crystal; functional; result
vacancy of S in free-standing monolayer MoS2 (2H) under 2% biaxial compression; rev-vdW-DF2; equilibrium charge state at midgap 0.00 e
NH on Se's site in free-standing monolayer 1T-PtSe2; hybrid DFT (HSE06); "equilibrium charge state at midgap 0.00 e; only stable charge state q 0.00 e"
Cl_S in freestanding 1L WS2 (2H phase, biaxial strain ε = −2%); dielectric-dependent range-separated hybrid r2SCAN; "equilibrium charge state at midgap 1 e; highest thermodynamically stable charge state 1 e; most negative stable charge state -1 e"
substitutional defect Br_S in an unsupported GaS sheet one monolayer thick; rev-vdW-DF2; equilibrium charge state at midgap 1 e